DFT results

1. In3Ga (Pm-3m): SCAN density of states within about 0.2 eV of the Fermi energy 0.464 states/eV per atom, mean Fermi speed 11.58 10⁵ m/s
2. ZnScSe2 (P4/mmm): HSE06 hybrid DFT density of states within about 0.2 eV of the Fermi energy 0.330 states/eV per atom, mean Fermi speed 7.755 10⁵ m/s
3. diamond cubic Sn, +2.4% biaxial strain in the (001) plane: DFT-LDA density of states within about 0.2 eV of the Fermi energy 0.086 states/eV per atom, E_strain 7.106 meV per atom, average in-plane normal stress (+ tensile, − compressive) 1.397 GPa
4. Y3GaN (Pm-3m), -0.8% uniaxial strain along [001]: HSE06 hybrid DFT density of states within about 0.2 eV of the Fermi energy 0.332 states/eV per atom, E_strain 0.809 meV per atom, uniaxial stress (+ tensile, − compressive) -1.546 GPa
5. YPd2As2 (P-3m1), on the lattice of YCu2As2: optB88-vdW density of states within about 0.2 eV of the Fermi energy 0.577 states/eV per atom
6. Zr2Si2TeSe (P4mm): DFT (PBEsol) density of states within about 0.2 eV of the Fermi energy 0.092 states/eV per atom, arithmetic mean of the Voigt and Reuss shear moduli 65.46 GPa, E_VRH 156.9 GPa, elastic constant C11 219.3 GPa, elastic constant C12 56.29 GPa, elastic constant C13 58.69 GPa
7. HfNbGe2 (Imm2): HSE03 density of states within about 0.2 eV of the Fermi energy 0.602 states/eV per atom, mean Fermi speed 3.033 10⁵ m/s
8. ZrTa2W3 (P4/mmm), on the lattice of ZrTa2Nb3: HSE03 density of states within about 0.2 eV of the Fermi energy 0.932 states/eV per atom